* In3ZnLa (space group I4mm, tetragonal): r2SCAN formation energy per atom -0.47 eV atom⁻¹
* ZnMnBaP (space group P4/nmm, tetragonal): r2SCAN+rVV10 average net Bader charge per Ba atom 1.22 e, average net Bader charge per Mn atom 0.77 e, average net Bader charge per Zn atom -0.44 e, average net Bader charge per P atom -1.55 e